First-principles data

| crystal | case | method | remark | stiffness matrix element C44 [GPa] | stiffness matrix element C55 [GPa] | stiffness matrix element C66 [GPa] |
|---|---|---|---|---|---|---|
| polar orthorhombic (Pca21) ZrO2 with Ba on 3.12% of the cation sites and Ta on 6.25% of the cation sites | stress-free, one quasi-random Zr29Ta2BaO64 cell, single domain, axis 1 the long one and 3 along the polarization as counted from fluorite | PBEsol | not checked against measurements | 78 | 79 | 113 |
| polar orthorhombic (Pca21) HfO2 with La on 6.25% of the cation sites and Nb on 6.25% of the cation sites | (001) film at -2% biaxial strain, one quasi-random Hf28La2Nb2O64 cell, single domain, axis 1 the long one and 3 along the polarization as counted from fluorite | r2SCAN | not checked against measurements | 93 | 95 | 142 |
| Pca21-phase ZrO2 doped with 6.25% Gd and 3.12% Ge (cation-site basis) and containing 1.56% compensating O vacancies (O-site basis) | stress-free, one quasi-random Zr29Gd2GeO63 cell, single domain, axis 1 the long one and 3 along the polarization as counted from fluorite | LDA | not checked against measurements | 66 | 62 | 106 |
| polar orthorhombic (Pca21) ZrO2 with Y on 6.25% of the cation sites, Ge on 3.12% of the cation sites and compensating vacancies on 1.56% of the O sites | stress-free, one quasi-random Zr29Y2GeO63 cell, single domain, axis 1 the long one and 3 along the polarization as counted from fluorite | HSE06 | not checked against measurements | 72 | 62 | 99 |
| Al-doped polar orthorhombic (Pca2_1) Hf0.5Zr0.5O2 with Al on 6.25% of cation sites, compensating vacancies on 1.56% and uncompensated vacancies on 3.12% of the O sites | stress-free, one quasi-random Hf15Zr15Al2O61 cell, single domain, axis 1 the long one and 3 along the polarization as counted from fluorite | PBEsol | not checked against measurements | 72 | 64 | 109 |
| polar orthorhombic (Pca21) Hf0.5Zr0.5O2 with Al on 6.25% of the cation sites, compensating vacancies on 1.56% of the O sites and uncompensated vacancies on 1.56% of the O sites | stress-free, one quasi-random Hf15Zr15Al2O62 cell, single domain, axis 1 the long one and 3 along the polarization as counted from fluorite | PBEsol | not checked against measurements | 67 | 61 | 104 |
| ZrO2 (polar orthorhombic Pca2₁) doped with Lu on 6.25% of the cation sublattice and charge-balanced by vacancies on 1.56% of O sites | (001) film at -2% biaxial strain, one quasi-random Zr30Lu2O63 cell, single domain, axis 1 the long one and 3 along the polarization as counted from fluorite | r2SCAN | not checked against measurements | 83 | 85 | 126 |
| polar orthorhombic (Pca21) HfO2 with Y on 6.25% of the cation sites, compensating vacancies on 1.56% of the O sites and uncompensated vacancies on 1.56% of the O sites | stress-free, one quasi-random Hf30Y2O62 cell, single domain, axis 1 the long one and 3 along the polarization as counted from fluorite | r2SCAN+rVV10 | not checked against measurements | 91 | 86 | 122 |
| Sc-doped polar orthorhombic (Pca2_1) HfO2 with Sc on 6.25% of cation sites, compensating vacancies on 1.56% and uncompensated vacancies on 3.12% of the O sites | stress-free, one quasi-random Hf30Sc2O61 cell, single domain, axis 1 the long one and 3 along the polarization as counted from fluorite | r2SCAN | not checked against measurements | 88 | 83 | 120 |
| ZrO2 (Pca2₁) doped with Te at 6.25% of the cation sublattice | stress-free, one quasi-random Zr30Te2O64 cell, single domain, axis 1 the long one and 3 along the polarization as counted from fluorite | HSE06 | not checked against measurements | 88 | 82 | 113 |
| polar orthorhombic (Pca21) ZrO2 | (111) film at +1% biaxial strain, single domain, axis 1 the long one and 3 along the polarization as counted from fluorite | LDA | not checked against measurements | 85 | 87 | 124 |
| 6.25 cat% Al-doped polar orthorhombic HfO2 (Pca21) with charge-compensating vacancies on 1.56% of the oxygen sites and dopants sequentially filling neighboring cation layers perpendicular to the c axis | stress-free, Hf30Al2O63 cell, single domain, axis 1 the long one and 3 along the polarization as counted from fluorite | r2SCAN | not checked against measurements | 80 | 67 | 118 |
| HfO2 (polar orthorhombic Pca2₁) doped with In on 6.25% of the cation sublattice and charge-balanced by vacancies on 1.56% of O sites | (111) film at -2% biaxial strain, one quasi-random Hf30In2O63 cell, single domain, axis 1 the long one and 3 along the polarization as counted from fluorite | LDA | not checked against measurements | 91 | 97 | 132 |
| polar orthorhombic (Pca21) ZrO2 with Ca on 3.12% of the cation sites and compensating vacancies on 1.56% of the O sites | (001) film at -1% biaxial strain, one quasi-random Zr31CaO63 cell, single domain, axis 1 the long one and 3 along the polarization as counted from fluorite | PBEsol | not checked against measurements | 79 | 81 | 117 |
| polar orthorhombic (Pca21) ZrO2 with Ga on 6.25% of the cation sites and compensating vacancies on 1.56% of the O sites | stress-free, one quasi-random Zr30Ga2O63 cell, single domain, axis 1 the long one and 3 along the polarization as counted from fluorite | r2SCAN | not checked against measurements | 69 | 53 | 91 |
| polar orthorhombic (Pca21) Hf0.5Zr0.5O2 with Ba on 9.38% of the cation sites and compensating vacancies on 4.69% of the O sites | stress-free, one quasi-random Zr15Hf14Ba3O61 cell, single domain, axis 1 the long one and 3 along the polarization as counted from fluorite | LDA | not checked against measurements; a more distorted form of the stress-free polar phase is lower | 76 | 67 | 69 |
| HfO2 in the polar orthorhombic (Pca2₁) phase with anion-site N (3.12%) and compensating vacancies on 1.56% of the O sites | (111) film at +2% biaxial strain, Hf32O61N2 cell, single domain, axis 1 the long one and 3 along the polarization as counted from fluorite | r2SCAN | not checked against measurements | 84 | 64 | 107 |
| polar orthorhombic (Pca21) Hf0.5Zr0.5O2 with Si on 6.25% of the cation sites and uncompensated vacancies on 3.12% of the O sites | stress-free, one quasi-random Hf15Zr15Si2O62 cell, single domain, axis 1 the long one and 3 along the polarization as counted from fluorite | r2SCAN | not checked against measurements; the polar phase is strongly distorted | 75 | 25 | 83 |
| polar orthorhombic (Pca21) Hf0.5Zr0.5O2 | (101) film at 0% biaxial strain, one quasi-random Hf16Zr16O64 cell, single domain, axis 1 the long one and 3 along the polarization as counted from fluorite | r2SCAN+rVV10 | not checked against measurements | 94 | 95 | 135 |
| HfO2 (polar orthorhombic Pca2₁) doped with Nd on 12.5% of the cation sublattice and charge-balanced by vacancies on 3.12% of O sites | stress-free, one quasi-random Hf28Nd4O62 cell, single domain, axis 1 the long one and 3 along the polarization as counted from fluorite | r2SCAN+rVV10 | not checked against measurements; the polar phase is strongly distorted | 78 | 66 | 87 |
| Y,W-codoped polar orthorhombic ZrO2 (Pca2₁) with 12.5% Y and 6.25% W on the cation sites | stress-free, one quasi-random Zr26Y4W2O64 cell, single domain, axis 1 the long one and 3 along the polarization as counted from fluorite | LDA | not checked against measurements | 81 | 81 | 113 |
| HfO2 (Pca2₁) doped with C at 6.25% of the cation sublattice | stress-free, one quasi-random Hf30C2O64 cell, single domain, axis 1 the long one and 3 along the polarization as counted from fluorite | PBEsol | not checked against measurements | 76 | 76 | 109 |
| HfO2 (polar orthorhombic Pca2₁) doped with Gd on 6.25% of the cation sublattice and charge-balanced by vacancies on 1.56% of O sites | (111) film at +2% biaxial strain, one quasi-random Hf30Gd2O63 cell, single domain, axis 1 the long one and 3 along the polarization as counted from fluorite | PBEsol | not checked against measurements | 77 | 55 | 97 |
| Al,Ta-codoped polar orthorhombic Hf0.5Zr0.5O2 (Pca2₁) with 6.25% Al and 6.25% Ta on the cation sites | stress-free, one quasi-random Hf14Zr14Al2Ta2O64 cell, single domain, axis 1 the long one and 3 along the polarization as counted from fluorite | HSE06 | not checked against measurements | 88 | 66 | 112 |